Compound; Space group; System; Theory; Remark; Isotropic HFCC of magnesium-25 [MHz]; Anisotropic ²⁵Mg hyperfine coupling constant b (A∥ = a + 2b) [MHz]
MgO (magnesia); Fm-3m; rhodium-for-magnesium substitution, charge 0, spin 1/2, about D4h symmetry, nucleus: Mg with 6 O at 1.98 to 2.12 Å, 4.26 Å from the atom with the most spin, mean of 2 alike; r2SCAN on HSE06 geometries; the isotropic part lacks core polarization; -5.21; -0.47